Calculated properties

Compound	Symmetry	Theory	Result
monoclinic Ag5LaBa2S6	C2/m, monoclinic	r2SCAN meta-GGA	G-modulus 22.8 GPa; E 60.1 GPa; ν 0.32; volumetric mass density 5.66 g/cm^3; inverse volume compressibility 53.4 GPa; universal elastic anisotropy index 0.57
K3TiOF5	Cm	r2SCAN meta-GGA	mean atomic volume 16.5 Å³ per atom
tetragonal Al5Ni2Mn	I4/mmm, tetragonal	r2SCAN meta-GGA	imaginary dielectric function ε_2 (interband only) at 3 eV 15; imaginary dielectric function ε_2 (interband only) at 5 eV 12
trigonal NpTlKCl6	P-31c, trigonal	r²SCAN+U	magnitude of the spin contribution to the neptunium magnetic moment in the presence of SOC 2.73 μB; total spin moment (SOC included) 2.87 μB per formula unit
monoclinic C14H8ClCuN5O4	Cc, monoclinic	r²SCAN+rVV10	density of states effective mass for electrons 17 m₀; conduction-band effective DOS at room temperature 1.8e+21 cm^-3; splitting between the lowest CB and the next like-spin CB 0.00 eV; separation between E_c↑ and E_c↓ 1.05 eV; hole eff. mass 25 m₀; valence-band density-of-states effective mass 14 m₀
Mg2RhIrO6	R3	r2SCAN meta-GGA	plasma frequency 1.46 eV; rms band velocity at the Fermi level 1.71 ×10⁵ m/s; figure of merit ρ_0λ 42.8 ×10⁻¹⁶ Ω m²; minimum unscreened plasma frequency 1.38 eV; maximum plasma energy ħω_p 1.61 eV; electrical resistivity times electron mean free path (ρ·λ) for transport along the best axis 36.1 ×10⁻¹⁶ Ω m²
Ir3Te4Se2	C2/m	r2SCAN meta-GGA	real part of the dielectric function at 633 nm 15; ε_2 at 633 nm 17
monoclinic Fe2Er2Si2C	C2/m, monoclinic	r2SCAN meta-GGA	G-modulus 81.6 GPa; E 197 GPa; ν 0.21; volumetric mass density 8.04 g/cm^3; inverse volume compressibility 112 GPa; universal elastic anisotropy index 0.42